{"formula": "CaYSn6", "sg": "No. 225", "xc": "anisotropic Eliashberg theory in PBEsol", "Tc obtained by solving the anisotropic Eliashberg equations [K]": 3.1}